Computed values

Ag2Mg2Ca in No. 139, +2% biaxial strain in the (100) plane by PBEsol → wavenumber of the lowest-lying optical phonon at the Brillouin zone centre (negative if imaginary) 80.92 cm^-1